Calculated properties

- BaAgCuS2 (Cmme): r2SCAN harmonic mean of the directional hole effective masses 0.690 mₑ
- TiNiSnS3, sheet: r2SCAN unit-cell parameter a 3.494 Å, b-axis length 9.645 Å, thickness t measured between outermost atomic centres 5.701 Å
- Li2PbGeCl6 (R3), Zn substituting for Li (site 1 of 2), 1 in 6: HSE06 calculated largest E$_{g}$ near the Fermi energy 3.019 eV, calculated highest occupied to lowest unoccupied eigenvalue gap 1.120 eV, net spin magnetization integrated over the cell 1 μ_B, max. atomic spin moment m$_{s}$ 0.390 μ_B
- Pt$_{3}$S$_{4}$Se$_{4}$V, sheet: HLE17 calculated largest E$_{g}$ near the Fermi energy 0.404 eV, calculated highest occupied to lowest unoccupied eigenvalue gap 0.404 eV
- RhSbS3, sheet: optPBE-vdW CBM depth below vacuum 4.94 eV
- AlInTe$_{4}$Zn (I$\bar{4}$), aluminum-site gallium (Ga$_{\mathrm{Al}}$), 1 in 5: HSE06 unit-cell parameter a 6.205 Å, unit-cell parameter c 11.98 Å, mean dopant-site bond length (CN = 4) 2.640 Å, lattice volume change on a per-atom basis -0.003 %
- Co$_{4}$NiPd(11$\bar{2}$0) surface (P3m1), 3.8 Å film: r2SCAN net magnetic moment μ 1.51 μB/atom
- Bi$_{2}$O$_{10}$Se$_{3}$ (C2/c), selenium-site indium (In$_{\mathrm{Se}}$) (4-fold site), 1 in 6: HSE06 calculated largest E$_{g}$ near the Fermi energy 3.754 eV, calculated highest occupied to lowest unoccupied eigenvalue gap 0.000 eV
- Mg3ZnO4 (C2/m): DD-r2SCANH calculated largest E$_{g}$ near the Fermi energy 5.890 eV, calculated highest occupied to lowest unoccupied eigenvalue gap 5.890 eV
- Au$_{3}$NaTe$_{4}$Ti (P$\bar{4}$3m), neutral titanium vacancy (V$_{\mathrm{Ti}}$), 36-atom cell: HSE06 calculated largest E$_{g}$ near the Fermi energy 0.893 eV, max. atomic spin moment m$_{s}$ 0.221 μ_B
- CsRhSe$_{2}$ (R3m), neutral copper in an interstitial position (Cu$_{\mathrm{i}}$), 28-atom cell: EV93 calculated largest E$_{g}$ near the Fermi energy 0.681 eV, calculated highest occupied to lowest unoccupied eigenvalue gap 0.097 eV
- Zr4Ir4FeCoNi2Al4 (I-42m): WC DOS within ~0.4 eV of E$_{F}$ 0.516 states/eV per atom, degree of spin polarisation around E$_{F}$ 20.33 %, max. atomic spin moment m$_{s}$ 0.995 μ_B
- ordered In$_{0.5}$Al$_{0.5}$As$_{0.5}$Sb$_{0.5}$(100) surface (Pmmn), 12.5 Å film: HISS (remark: doubtful: it includes the strain energy of another functional's geometry) specific surface energy 0.28 J/m2
- Ge$_{4}$Si$_{5}$Sn$_{3}$ (P1), neutral silicon vacancy (V$_{\mathrm{Si}}$) (next to 2 Ge, 1 Si and 1 Sn), 24-atom cell, from the pure elements: rev-vdW-DF2 (remark: doubtful: it includes the strain energy of another functional's geometry) energy of formation 1.06 eV
- CaO$_{8}$P$_{2}$Sr$_{2}$ (R$\bar{3}$m): MACE-MPA-0 (machine-learned potential) enthalpy of formation -3.04 eV per atom
- Ta12Cr (R-3m), (10-11) surface, 9.2 Å film: r2SCAN WF 4.11 eV